DFT results

scalar-relativistic MP2 gives the isolated neutral Be–Y diatomic system (lowest electronic state found, relative to the separated-atom limit) (remark: not checked against measurements) an interaction energy (0.8 Å apart) of 92.16 eV, an interaction energy (0.9 Å apart) of 60.11 eV, an interaction energy (1 Å apart) of 39.19 eV, an interaction energy (1.1 Å apart) of 25.75 eV, an interaction energy (1.2 Å apart) of 17.35 eV and an interaction energy (2 Å apart) of 1.395 eV.
rev-vdW-DF2 gives the reaction Al(MeCp)(CH3)2* → Al(MeCp)(CH3)* + CH3* on Al/Sc-terminated Al3Sc(111) (remark: this method missed its lab check) an activation barrier from the adsorbed reactant of 0.48 eV and an energy of the transition state relative to the gas-phase reactant of -1.05 eV.
RPBE//rev-vdW-DF2 gives Ru(CH3C(O)CHC(CH2)O)(acac)2 adsorbed on Ru(10-15) (acac: acetylacetonate) (remark: the same calculation in rev-vdW-DF2 missed its lab check) a formation energy (against Ru(s), CH4(g), H2O(g) and H2(g)) of 18.87 eV.
HSE06-D3(BJ)//r2SCAN+rVV10 predicts that the reaction Si(nPr)(OMe)3 → Si(nPr)(OMe)2* + OMe* (Si(nPr)(OMe)3 = trimethoxy(propyl)silane) on hydroxylated monoclinic ZrO2(-111), with 4.5 bridging OH per nm² (1.33 nm² cell) (remark: r2SCAN+rVV10 missed its lab check on barriers; includes a rearrangement of the surface) has an activation barrier (from the adsorbed state) of 0.76 eV.
TASK on r2SCAN+rVV10 geometries gives a T-phase (P4mm) PbTiO$_3$ (001) layer between two grounded Pt (001) contacts (16 cation planes thick, ending in TiO2 below and PbO above, fcc Pt strained to fit the film, abrupt single-domain model, at the top electrode) (remark: the same calculation in r2SCAN+rVV10 missed its lab check; a band edge is near the Fermi level in r2SCAN+rVV10, so carriers may spill into the film; includes any change in the interface's bonding) a change in the electron barrier on polarization switching (pointing away from the electrode minus toward it) of 0.32 eV.
HSE06 (relaxed in HSE06) gives low-density amorphous InGaZnO$_4$ (mass density 5.53 g/cm³) containing an O_i defect (at a site where it rests at charge 0 as a peroxide ion, with O bonded to Ga at 1.91 Å, Zn at 2.02 Å, and O bonded to Zn at 1.90 Å, In at 2.20 Å, Fermi level at the conduction band minimum, against ½O2) (remark: a learned potential made the glass; not checked against measurements, and a related check on crystals missed; one site in one model) a formation energy (charge 0) of 1.12 eV and a formation energy (charge -2) of -1.39 eV.
DFT-r2SCAN predicts that an O atom (neighbours Ga at 1.82 Å (which has 4 O), Zn at 1.96 Å (3 O), In at 2.15 Å (5 O); 2.82 Å from the defect) at interstitial H (charge 0; as H on metal; nearest metals Zn at 1.7 Å, Zn at 1.7 Å, Zn at 3.3 Å, Ga at 3.4 Å and In at 3.5 Å) in amorphous In-Ga-Zn-O (In:Ga:Zn = 1:1:4) (remark: a learned potential made the glass; the structure isn't a minimum in HSE06; this form is never the stable one in HSE06) has a net s spin on the atom (in its PAW sphere) of 0.001 electrons and a net p spin on the atom (in its PAW sphere) of 0.053 electrons.
transition-state theory on PBEsol with r2SCAN+rVV10's prefactor predicts that a single Cu adatom on Cu(111) with Ti in a quarter of its top layer (remark: not checked against measurements; the added element's arrangement is assumed; the prefactor is assumed, and may be tenfold off) has a rate per path of exchange with a surface atom (25 °C) of 0.16 s⁻¹, a rate per path of exchange with a surface atom (100 °C) of 74 s⁻¹, a rate per path of exchange with a surface atom (250 °C) of 79000 s⁻¹ and a rate per path of exchange with a surface atom (400 °C) of 3.8e+06 s⁻¹.
DFT-PBEsol gives Cr substituting for Al in θ-CuAl$_2$ (remark: not checked against measurements) a change in formation energy at a hydrostatic volume change of -1.5% of -35 meV, a change in formation energy at a hydrostatic volume change of +1.5% of 33 meV, a change in formation energy at -2% biaxial strain in the (001) plane of -15 meV, a change in formation energy at +2% biaxial strain in the (001) plane of -32 meV, a change in formation energy at -1% strain under uniaxial stress along [100] of -3 meV and a change in formation energy at +1% strain under uniaxial stress along [100] of -4 meV.
collision-limit rate theory on PW6B95-D3(BJ)//ωB97X-D3(BJ) predicts that the gas-phase formation of AlClF$_2$ and TiCl$_3$F from AlF$_3$ and TiCl$_4$ via ligand exchange (remark: not checked against measurements; no saddle was found, and the real rate may be far lower) has a log10 of an upper bound on the rate constant in cm³ molecule⁻¹ s⁻¹ (100 °C, high-pressure limit) of -9.6, a log10 of an upper bound on the rate constant in cm³ molecule⁻¹ s⁻¹ (200 °C, high-pressure limit) of -9.5, a log10 of an upper bound on the rate constant in cm³ molecule⁻¹ s⁻¹ (300 °C, high-pressure limit) of -9.5 and a log10 of an upper bound on the rate constant in cm³ molecule⁻¹ s⁻¹ (400 °C, high-pressure limit) of -9.4.
r2SCAN+rVV10 gives InCl3 adsorbed on bare cubic TaN(100), distorted (coverage 0.65 per nm², intact) (remark: partly dissociated, with a bond stretched by over 18%; the thin slab distorts; the surface is metastable, as it has a lower form; at best metastable, as a reacted form is lower in r2SCAN+rVV10) a deformation energy of the surface of 0.64 eV, a deformation energy of the adsorbate of 4.19 eV, an interaction energy of the deformed adsorbate and surface of -10.16 eV, a nonlocal dispersion term of the adsorption energy of -0.54 eV, a zero-point energy change on adsorption of 0.02 eV and a highest harmonic wavenumber of the adsorbate of 280 cm-1.
HISS predicts that one added water molecule (whole or as two hydroxyls) in amorphous In-Zn oxide (In:Zn = 5:1) (at a site beside a void where it rests at charge 0 as two hydroxyls, with O bonded to In at 2.17 Å, In at 2.30 Å, In at 2.34 Å, and O bonded to In at 2.17 Å, In at 2.32 Å, In at 2.58 Å, Fermi level at the conduction band minimum, against water vapour) (remark: a learned potential made the glass; not checked against measurements, and a related check on crystals missed; without dispersion; one site in one model) has a formation energy (charge 0) of -1.26 eV.
DFT-r2SCAN gives an O atom (bonded to 1 In and 2 Ga; 3.37 Å from the defect) at an O vacancy (charge +2; the missing O was bonded to 1 In and 2 Ga; nearest metals Ga at 2.0 Å, In at 2.4 Å, Ga at 2.5 Å, Ga at 3.4 Å and Ga at 3.7 Å) in amorphous In-Ga oxide (In:Ga = 1:5) (remark: such values missed their lab check; a learned potential made the glass; the structure isn't a minimum in HSE06; includes a lasting rearrangement of the glass) a quadrupole coupling C_Q of ¹⁷O of 5.57 MHz and a field-gradient asymmetry η of 0.12.
HISS gives P on C's site next to a vacancy of Si in 4H-SiC (P63mc) (on the hexagonal site of Si and the quasi-cubic site of C, net spin 0 μB at charge -1 and 1 μB at charge -2, in a metastable form at charge -2) (remark: the same atoms are lower as another defect; a lower electronic state was found; such values missed their lab check) an emission width at 0 K (hole capture at charge -2) of 0.40 eV.
scalar-relativistic r2SCAN gives the isolated neutral Rh–Tl diatomic system (minimum-energy electronic state among those found) an energy of the next electron configuration found above the lowest (1.3 Å apart) of 0.14 eV, an energy of the next electron configuration found above the lowest (1.4 Å apart) of 0.71 eV, an energy of the next electron configuration found above the lowest (1.5 Å apart) of 0.91 eV, an energy of the next electron configuration found above the lowest (1.6 Å apart) of 0.75 eV, an energy of the next electron configuration found above the lowest (1.8 Å apart) of 0.55 eV and an energy of the next electron configuration found above the lowest (2 Å apart) of 0.16 eV.
rev-vdW-DF2 predicts that the decomposition of surface-bound MoOI$_4$ to surface-bound MoI$_4$ and oxygen adatom on Mo(321) (remark: this method missed its lab check; only an estimate, as no saddle converged; further bonds break past the saddle) has an activation barrier from the adsorbed reactant of 0.13 eV and an energy of the transition state relative to the gas-phase reactant of -8.35 eV.
PBE0-D3(BJ)//ωB97X-D3(BJ) gives gaseous TaCl5(CO) (name: carbonylpentachlorotantalum) (remark: not checked against measurements) a vertical ionization energy of 10.48 eV, an adiabatic ionization energy of 9.92 eV, a vertical electron affinity of 2.27 eV, an adiabatic electron affinity of 2.86 eV and an anion vertical detachment energy of 3.32 eV.
r2SCAN on HSE06 geometries gives As on Al's site in wurtzite AlN (P63mc) (charge -1, spin 1/2, about Cs symmetry, nucleus: Al with 4 N at 1.88 to 1.90 Å, 5.07 Å from the atom with the most spin, mean of 2 alike) (remark: this charge is never the stable one; the isotropic part lacks core polarization) an isotropic ²⁷Al hyperfine coupling a of 11.4 MHz and an axial ²⁷Al hyperfine coupling b (A∥ = a + 2b) of 0.84 MHz.
HISS gives interstitial H near the SiO$_2$/Si(110) interface (0.0 Å into the Si from interface 2, bonded to 1 O at charge +1, bonded to 1 Si at charge -1, Fermi level at the VBM of Si, against H2 molecules) (remark: one site in one model; not checked against measurements) a formation energy (charge -1) of 2.47 eV.
HISS gives V_O + F near the interface of a-Al$_2$O$_3$ on a-InGaZnO$_4$ (at a depth of 1.2 Å in amorphous Al$_2$O$_3$ from interface 1) (remark: one site in one model; includes a wider rearrangement of the stack; a lower structure may be missing; not checked against measurements) a binding energy (positive if bound) relative to a free F atom (Fermi level at the VBM of amorphous InGaZnO4) of 1.52 eV, a binding energy (positive if bound) relative to a free F atom (Fermi level at mid-gap of amorphous InGaZnO4) of 3.30 eV and a binding energy (positive if bound) relative to a free F atom (Fermi level at the CBM of amorphous InGaZnO4) of 5.07 eV.
ωB97X-D3(BJ) gives gaseous Rh(OAc)⁻ (quartet, anion of: (acetato)rhodium) (remark: a ground state's spin is unsure) a Hirshfeld charge on the Rh atom of -0.33 e, a Hirshfeld charge on the acetato ligand of -0.67 e, a Hirshfeld spin population on the Rh atom of 2.88 and a Hirshfeld spin population on the acetato ligand of 0.12.
DFT-HSE06 gives GaN (wurtzite), Sb content 4.17% of cation sites (stress-free, Ga$_{46}$Sb$_2$N$_{48}$ SQS supercell, one configuration, monodomain) (remark: not checked against measurements; functionals disagree widely) a piezoelectric constant e33 of 0.34 C/m².
r2SCAN molecular dynamics gives the recoil ejection of GeH2 from the surface of Si0.5Ge0.5(100)-(2×1), with one H on each dimer atom, then modified (added HF: 0.8 per nm²) (kick along the outward normal to the group GeH2 as a whole, which has 1 Ge-Si and 1 Ge-Ge bonds to the surface and whose Ge lies 1.38 Å below the highest atom, 1.22 nm² cell at 0 K) (remark: not checked against measurements) an outward kinetic energy left to the GeH2 once it has escaped (estimated after a recoil of 5.391 eV) of 0.02 eV, an outward kinetic energy left to the GeH2 once it has escaped (estimated after a recoil of 5.688 eV) of 0.18 eV and an outward kinetic energy left to the GeH2 once it has escaped (estimated after a recoil of 6.355 eV) of 1.06 eV.
rev-vdW-DF2 gives CH$_3$CH$_2$C* → CH$_3$CHC* + H* on the Si-terminated NiSi$_2$(111) surface (remark: not checked against measurements) a reaction energy (each species adsorbed separately) of -0.06 eV.
PBE0-D3(BJ)//ωB97X-D3(BJ) gives PbI$_3$ → PbI$_2$ + I (gas phase) (remark: not checked against measurements) a bond dissociation energy at 0 K of 0.73 eV.
r2SCAN on r2SCAN+rVV10 geometries gives one Ar atom in amorphous silicon oxycarbide with 9% C and no H (modelled as Si42C10O64) (at one cell's bottleneck, in a ring of 12 Si, 1 C and 11 O atoms, centred 2.79 Å from the nearest atom of the undisturbed glass, closest contact Ar to O 2.88 Å) (remark: not checked against measurements; the glass is a bond-switching model; the top is approximate, as no saddle converged) a barrier to permeation (highest point of the easiest path through the glass, relative to the free gas) of 0.14 eV and a barrier to diffusion (highest point of the easiest path through the glass, relative to the lowest site) of 0.22 eV.
DFT-r2SCAN gives Zn substituting for Si in sinoite (Si$_2$N$_2$O) (spin state with total moment 2 μB for defect charge 0 and 1 μB for defect charge -1, metastable form of the defect at charge -1) (remark: this method missed its lab check) a transition level above valence band (0/-1) of 0.69 eV and a transition level below conduction band (0/-1) of 4.94 eV.
rev-vdW-DF2//r2SCAN+rVV10 predicts that the reaction MoCl5 → MoCl4* + Cl* at a full inhibitor layer of p-toluidine (bound by toluidine → C7H8N* + ½ H2; 2.0 per nm²) on bare W(110) (1.48 nm² cell) (remark: not checked against measurements; the adsorbed precursor is ionized, so this holds only at about one per cell; the inhibitors move aside, over an unknown barrier) has an activation barrier (from the adsorbed state) of 2.85 eV.
RPBE + Boltzmann transport predicts that MnP-type NiSi (remark: the same calculation in r2SCAN missed its lab check) has an electron mean free path at 295 K, as ρλ over the phonon-limited resistivity (along a) of 11.1 nm, an electron mean free path at 295 K, as ρλ over the phonon-limited resistivity (along b) of 12.2 nm, an electron mean free path at 295 K, as ρλ over the phonon-limited resistivity (along c) of 14.1 nm, a current-weighted electron mean free path at 295 K (along a) of 11.8 nm, a current-weighted electron mean free path at 295 K (along b) of 13.0 nm and a current-weighted electron mean free path at 295 K (along c) of 14.4 nm.
r2SCAN on HSE06 geometries predicts that As on Si's site in alpha-quartz SiO2 (P3221) (charge 0, spin 1/2, about C2 symmetry, nucleus: O with 2 Si at 1.61 to 1.62 Å, 4.17 Å from the atom with the most spin, mean of 2 alike) (remark: this charge is never the stable one; in a test radical the isotropic part was over 25% off the all-electron value) has an isotropic ¹⁷O hyperfine coupling a of -4.55 MHz and an axial ¹⁷O hyperfine coupling b (A∥ = a + 2b) of -3.05 MHz.
ωB97M-V//ωB97X-D3(BJ) predicts that the PH⁺ + O dissociation pathway of isolated P(O)H⁺ (remark: not checked against measurements) has a dissociation energy at 0 K of 5.60 eV.
HSE06 on r2SCAN geometries predicts that an extra Cs atom in amorphous Al2O3 (Fermi level at mid-gap) (remark: not checked against measurements; a learned potential made the glass) has a most stable charge state of 1 e.